{"compound": "amorphous SiO2 with 4.1 OH per nm²", "system": "etch step (*O)3Si(OH) + HF(g) → (*O)2SiF(OH) + *OH (HF breaking the Si-O back bond), at a site where one Si atom starts bonded to O at 1.59, O at 1.61, O at 1.64, O at 1.65 Å, 1.45 nm² cell", "method": "transition-state theory on r2SCAN+rVV10", "remark": "this method missed its lab check on barriers; a higher saddle may lie on the way; one patch of a glass that a learned potential made; one site of one small amorphous model; the surface is metastable, as it has a lower form", "log10 of the rate of crossing the barrier in s⁻¹ (from the gas at 1 Torr, per free site, 250 °C)": -3.7, "log10 of the rate of crossing the barrier in s⁻¹ (from the gas at 1 Torr, per free site, 600 °C)": -1.3, "log10 of the rate constant of crossing the barrier in s⁻¹ (from the adsorbed state, 25 °C)": -9.6, "log10 of the rate constant of crossing the barrier in s⁻¹ (from the adsorbed state, 250 °C)": 0.0, "log10 of the rate constant of crossing the barrier in s⁻¹ (from the adsorbed state, 600 °C)": 5.1}
{"compound": "a-InGaZnO4 (low density, 5.53 g/cc)", "system": "O atom (bonded to 2 In and 1 Ga; 3.64 Å from the defect) at interstitial H (charge +1; as a hydroxyl; nearest metals In at 2.6 Å, In at 2.6 Å, Zn at 2.8 Å, Ga at 3.0 Å and Ga at 3.0 Å)", "method": "HSE06 on r2SCAN geometries", "remark": "such values missed their lab check; a learned potential made the glass", "quadrupole coupling C_Q of ¹⁷O [MHz]": 7.09}
{"compound": "wurtzite-type AlN with calcium substituted on 8.33% and hafnium on 8.33% of the cation sites", "system": "(0001) epitaxial film, -1% biaxial strain, alloy modeled by one Al40Ca4Hf4N48 SQS", "method": "r²SCAN", "remark": "not checked against measurements", "longitudinal sound speed along c at open circuit [km/s]": 9.06}
{"compound": "bare Ru(0001) surface", "system": "bis(ethylcyclopentadienyl)ruthenium adsorbed on a full inhibitor layer of butylamine (bound by BuNH2 → C4H10N* + ½ H2; 2.5 per nm²), less one molecule per cell,, 1.57 nm² surface unit cell", "method": "r2SCAN+rVV10", "shortest distance from the molecule's C to the surface's Ru [Å]": 2.11, "shortest distance from the molecule's Ru to the surface's Ru [Å]": 2.59, "height of the precursor's Ru above the undisturbed layer's top heavy atom [Å]": -2.1, "net Bader charge of the adsorbed molecule [e]": -0.62}